* Ta3V3Rh2 in R32, neutral Ta-on-Rh antisite, 32-atom cell: N12 electronic density of states near the Fermi level (within about 0.4 eV) 0.946 states/eV per atom
* tetragonal Pt₃RuLa₂As₄ in P-4m2, V_As⁰ (site 2 of 3), supercell of 30 atoms: r2SCAN electronic density of states near the Fermi level (within about 0.4 eV) 0.573 states/eV per atom
* Mg4CuO5 in I4/mmm, Li substituting for Cu, 1 in 5: r2SCAN+D3(BJ) electronic density of states near the Fermi level (within about 0.4 eV) 0.070 states/eV per atom, spin polarisation in the vicinity of the Fermi level -85.29 %, M_tot per cell 5 μ_B, maximum atom-resolved spin moment 0.766 μ_B
* Co3Pt5 in P4/mmm, Pd substituting for Pt (site 3 of 3), 5% Pd: r2SCAN+rVV10 electronic density of states near the Fermi level (within about 0.4 eV) 0.783 states/eV per atom, spin polarisation in the vicinity of the Fermi level -50.92 %, M_tot per cell 31.63 μ_B, maximum atom-resolved spin moment 2.235 μ_B